{"formula": "CaMgSnTe3", "sg": "P3m1", "xc": "HSE", "computed least direct gap [eV]": 1.54, "computed band gap with spin-orbit coupling [eV]": 1.07}
{"formula": "Bi2MnSe4", "sg": "C2/m", "xc": "HSE", "computed least direct gap [eV]": 1.74, "computed band gap with spin-orbit coupling [eV]": 1.01}
{"formula": "Cu3WAsSe3", "sg": "Pma2", "xc": "HSE", "computed least direct gap [eV]": 1.47, "computed band gap with spin-orbit coupling [eV]": 1.35}
{"formula": "LiTi2N3", "sg": "P-3m1", "xc": "r²SCAN", "computed least direct gap [eV]": 1.74}
{"formula": "RbNaO", "sg": "P4/nmm", "xc": "HSE", "computed least direct gap [eV]": 3.80}
{"formula": "Cu2AuPS4", "sg": "I-42m", "xc": "HSE06+D3", "computed least direct gap [eV]": 2.16, "computed band gap with spin-orbit coupling [eV]": 1.99, "density [g/cm³]": 5.65}
{"formula": "Sr2GaSbO6", "sg": "I4/m", "xc": "HSEsol", "computed least direct gap [eV]": 3.55, "density [g/cm³]": 6.48, "energy above competing phases [meV/atom]": -16, "measured": "density 6.22 g/cm³ (tetragonal)"}
{"formula": "Zn10InGa3O16", "sg": "P2/m", "xc": "r²SCAN", "computed least direct gap [eV]": 1.53}
{"formula": "Ag2CuAsS4", "sg": "Pmn21", "xc": "HSE", "computed least direct gap [eV]": 1.22, "computed band gap with spin-orbit coupling [eV]": 1.21}
{"formula": "KNbTe2", "sg": "P63/mmc", "xc": "HSE", "computed least direct gap [eV]": 0.96, "computed band gap with spin-orbit coupling [eV]": 0.83}
{"formula": "Ca2MnAsN", "sg": "P4/mmm", "xc": "HSE", "computed least direct gap [eV]": 0.65}
{"formula": "HfMo2O8 (hafnium molybdate)", "sg": "P63/m", "xc": "HSE", "computed least direct gap [eV]": 5.10}
{"formula": "PbBr2", "sg": "P-3m1", "xc": "HSE", "computed least direct gap [eV]": 3.37, "computed band gap with spin-orbit coupling [eV]": 2.70, "measured": "PbBr2 (Pnma): band gap 4.23 eV (from exciton spectrum)"}
{"formula": "LiCu3SiSe4", "sg": "Pnma", "xc": "HSE", "computed least direct gap [eV]": 1.67}
{"formula": "ordered Bi2Te0.5S2.5", "sg": "P2/m", "xc": "HSE", "computed least direct gap [eV]": 1.47}
{"formula": "RbInW2O8", "sg": "P2/c", "xc": "HSE", "computed least direct gap [eV]": 4.79}
{"formula": "CsAlSe2", "sg": "C2/c", "xc": "HSE", "computed least direct gap [eV]": 3.79, "computed band gap with spin-orbit coupling [eV]": 3.77}
{"formula": "LiGaAl2O2N2", "sg": "Pmc21", "xc": "HSE", "computed least direct gap [eV]": 4.66, "computed band gap with spin-orbit coupling [eV]": 4.66, "density [g/cm³]": 3.78, "energy above competing phases [meV/atom]": 19}
{"formula": "ordered Mg0.75Zn0.25O", "sg": "Cmmm", "xc": "HSE", "computed least direct gap [eV]": 5.34, "density [g/cm³]": 4.47, "energy above competing phases [meV/atom]": 31}
{"formula": "Ca3N2 (calcium nitride)", "sg": "Pbcn", "xc": "HSE", "computed least direct gap [eV]": 2.32, "measured": "Ca3N2 (α, anti-bixbyite, Ia-3): band gap 1.55 eV"}
{"formula": "In3GaO6", "sg": "Ia-3", "xc": "HSE", "computed least direct gap [eV]": 2.88}
{"formula": "Ga5IrSi3O15", "sg": "P21/m", "xc": "HSE", "computed least direct gap [eV]": 2.97, "computed band gap with spin-orbit coupling [eV]": 2.72, "density [g/cm³]": 5.21, "energy above competing phases [meV/atom]": 52}
{"formula": "PbAs2O6", "sg": "P-31m", "xc": "HSE", "computed least direct gap [eV]": 4.39, "computed band gap with spin-orbit coupling [eV]": 3.82, "density [g/cm³]": 6.59, "energy above competing phases [meV/atom]": -62, "measured": "density 6.42 g/cm³ (288 K, specific gravity 15/15 C, crystalline salt)"}
{"formula": "Sb(SeO3)F3", "sg": "P3", "xc": "vdW-DF-cx", "computed least direct gap [eV]": 2.91}
{"formula": "Zn11SnTe8Se4", "sg": "P1", "xc": "HSE", "computed least direct gap [eV]": 2.19}
{"formula": "K2PtTe2", "sg": "Immm", "xc": "HSE", "computed least direct gap [eV]": 2.19, "computed band gap with spin-orbit coupling [eV]": 1.38}
{"formula": "YMgReN4", "sg": "P4122", "xc": "HSEsol", "computed least direct gap [eV]": 3.05, "computed band gap with spin-orbit coupling [eV]": 2.82, "density [g/cm³]": 6.81, "energy above competing phases [meV/atom]": 61}
{"formula": "ZnSiP2", "sg": "P-4m2", "xc": "HSE", "computed least direct gap [eV]": 1.46, "measured": "ZnSiP2 (I-42d): smallest direct gap 2.96 eV (300 K, electroreflectance)"}
{"formula": "Ag2PbAl2Sn3S8", "sg": "P21", "xc": "HSE", "computed least direct gap [eV]": 2.52, "computed band gap with spin-orbit coupling [eV]": 2.18}
{"formula": "MgBe2Te2Se", "sg": "P3m1", "xc": "HSE", "computed least direct gap [eV]": 3.55, "computed band gap with spin-orbit coupling [eV]": 2.63}
{"formula": "KTlBr4", "sg": "I4mm", "xc": "HSE", "computed least direct gap [eV]": 2.55}
{"formula": "Y2O3", "sg": "R-3c", "xc": "HSE", "computed least direct gap [eV]": 6.16, "computed band gap with spin-orbit coupling [eV]": 6.05, "measured": "Y2O3 (Ia-3): band gap 5.6 eV (approximate value)"}